Simulation summary

crystal & case & theory & remark & thermodynamic threshold energy at 0 K [eV] \\
\hline
the gas-phase dissociative ionization e⁻ + GeCl3(OPh) → GeCl2(OPh) + Cl⁺ + 2 e⁻ & - & r2SCAN-D4//ωB97X-D3(BJ) & not checked against measurements & 16.77 \\
dissociation of an isolated CH2ClBr molecule into CH2Cl and Br⁻ upon capture of a free electron & - & PBE0-D3(BJ)//ωB97X-D3(BJ) & not checked against measurements & -0.59 \\
the gas-phase ion-pair formation e⁻ + PH2(NHtBu) → PH2⁻ + NHtBu⁺ (rearranged) + e⁻ & - & ωB97M-V//ωB97X-D3(BJ) & not checked against measurements & 6.78 \\
gas-phase dissociative electron attachment e⁻ + Si(nPr)F3 → Si(nPr)F2 + F⁻ & - & B2GP-PLYP-D3(BJ)//ωB97X-D3(BJ) & not checked against measurements & 3.64 \\
the gas-phase dissociative electron attachment e⁻ + ZrCl(NH2) → Zr(NH2)⁻ + Cl & - & ωB97M-V//ωB97X-D3(BJ) & not checked against measurements; a ground state's spin is unsure & 4.70 \\
gas-phase dissociative ionization e⁻ + GeMeBr → GeBr⁺ + CH3 + 2 e⁻ & - & CCSD(T)//ωB97X-D3(BJ) & not checked against measurements & 9.98 \\
gas-phase ion-pair formation e⁻ + CH2NHMe → CH3NHCH⁺ + H⁻ + e⁻ & parent molecule: methylaminomethyl radical & CCSD(T)//ωB97X-D3(BJ) & not checked against measurements & 10.07 \\
the gas-phase dissociative electron attachment e⁻ + CH2SiMe3 → SiMe3 + CH2⁻ & parent molecule: trimethylsilylmethyl radical & B2GP-PLYP-D3(BJ)//ωB97X-D3(BJ) & not checked against measurements & 3.75 \\
gas-phase dissociative ionization e⁻ + LaCl2(NEtMe) → LaCl2⁺ + NEtMe + 2 e⁻ & - & B2GP-PLYP-D3(BJ)//ωB97X-D3(BJ) & not checked against measurements & 9.75 \\
fragmentation of a free BiS molecule into atomic bismuth and the S⁻ anion upon electron capture & - & ωB97M-V//ωB97X-D3(BJ) & not checked against measurements & 1.17 \\
gas-phase dissociative electron attachment e⁻ + SnMe2I2 → SnMeI2 + CH3⁻ & - & CCSD(T)//ωB97X-D3(BJ) & not checked against measurements & 2.76 \\
reaction AlBr3(CO)(g) + e⁻ → AlBr3(g) + CO⁺(g) + 2e⁻ & - & CCSD(T)//ωB97X-D3(BJ) & not checked against measurements & 14.44 \\
reaction TiCl4(CO)(g) + e⁻ → TiCl4(g) + CO⁺(g) + 2e⁻ & - & PBE0-D3(BJ)//ωB97X-D3(BJ) & not checked against measurements & 14.02 \\
the gas-phase dissociative ionization e⁻ + MoO2(OMe) → MoO2⁺ + OCH3 + 2 e⁻ & - & PBE0-D3(BJ)//ωB97X-D3(BJ) & not checked against measurements & 12.97 \\
O⁺ fragment ion production via e⁻ + P(O)H → PH + O⁺ + 2e⁻ in the gas phase & - & r2SCAN-D4//ωB97X-D3(BJ) & not checked against measurements & 19.36 \\
the gas-phase ion-pair formation e⁻ + RuMeF → RuMe⁺ + F⁻ + e⁻ & - & CCSD(T)//ωB97X-D3(BJ) & not checked against measurements; a ground state's spin is unsure & 8.76 \\
gas-phase dissociative ionization e⁻ + InH2(SiMe3) → InH2 + SiMe3⁺ + 2 e⁻ & - & r2SCAN-D4//ωB97X-D3(BJ) & not checked against measurements & 8.74 \\
gas-phase dissociative ionization e⁻ + Mo(CO)(PMe3) → Mo(PMe3)⁺ + CO + 2 e⁻ & - & ωB97M-V//ωB97X-D3(BJ) & not checked against measurements; far from the other functionals & 6.26 \\
gas-phase dissociative ionization e⁻ + acnac → CH3CCHC(O)CH3 + NMe⁺ (rearranged) + 2 e⁻ & parent molecule: the neutral radical of the 4-methylamino-3-penten-2-onato ligand & ωB97M-V//ωB97X-D3(BJ) & not checked against measurements & 11.64 \\
the gas-phase dissociative ionization e⁻ + GeMe3(Me-amd) → GeMe3⁺ + Me-amd + 2 e⁻ & Me-amd: N,N'-dimethylacetamidinato & r2SCAN-D4//ωB97X-D3(BJ) & not checked against measurements & 9.46 \\
electron-induced dipolar dissociation of gaseous C2F3I into F⁻ and rearranged CFICF⁺ & parent molecule: trifluoroiodoethylene & CCSD(T)//ωB97X-D3(BJ) & not checked against measurements & 10.99 \\
the gas-phase ion-pair formation e⁻ + AlMe(NCO) → AlMe⁺ + NCO⁻ + e⁻ & - & r2SCAN-D4//ωB97X-D3(BJ) & not checked against measurements & 8.20 \\
gas-phase dissociative electron attachment e⁻ + n-C3F7OCF=CF2 → CF3CFCF2OCFCF2 + F⁻ & parent molecule: perfluoro(propyl vinyl ether) & PBE0-D3(BJ)//ωB97X-D3(BJ) & not checked against measurements & 1.57 \\
gas-phase dissociative electron attachment e⁻ + GaEt → Ga⁻ + C2H5 & - & B2GP-PLYP-D3(BJ)//ωB97X-D3(BJ) & not checked against measurements; an atom's spin-orbit lowering may be too small & 2.23 \\